Calculated properties

compound & space group & functional & result \\
\hline
GaK$_{5}$Sn$_{2}$ & P2$_{1}$/m & DFT-HSE06 & calculated least direct gap 0.68 eV; calculated band gap with spin-orbit coupling 0.41 eV; calculated least direct gap with spin-orbit coupling 0.60 eV \\
Ag$_{2}$SSeSr & I4cm & r2SCAN+rVV10 & electron mass (in the ab plane) 0.25 m_e; electron mass (along c) 0.24 m_e \\
GaSb$_{3}$Ta$_{2}$ & P$\bar{4}$m2 & DFT-r2SCAN & interband ε2 (3 eV) 21; interband ε2 (5 eV) 21 \\
GeMoO$_{5}$Sr & C2/c & r2SCAN+U & gap slope with pressure -9.7 meV/GPa; calculated gap slope with log volume 1.11 eV; calculated least direct gap slope with log volume 0.77 eV; log moment slope with log volume 0.09; hydrostatic bulk modulus 114 GPa \\